Simulation summary

compound  symmetry  case  method  valence band maximum below the vacuum level [eV]
Pb3SnSe4  P4/mmm  (110) surface, 6.1 Å film  hybrid DFT (HSE06)  4.60